Calculated properties

MoSe₄Te₂W₂ [P3m1, No. 156] by r2SCAN (remark: doubtful: it includes the strain energy of another functional's geometry) → formation enthalpy -0.47 eV per atom
Al₅Ru₂Ti [Cm, No. 8] by HSE06 → formation enthalpy -0.41 eV per atom
B₂MgMn₂ [I4/mmm, No. 139] by TM → formation enthalpy -0.12 eV per atom
CuOsSc₂ [P4/mmm, No. 123] by PET-OMat-S (machine-learned potential) → formation enthalpy -0.41 eV per atom